Computed values

With r2SCAN+rVV10, we obtain for tin telluride (SnTe) in Pnma (at 300 K) a cubic anharmonic force as a percentage of the harmonic force at classical thermal displacements of 24, a percentage contribution of four-phonon processes to the scattering of heat-carrying phonons of 24 and a Wigner coherence term as a percentage of total κL of 4.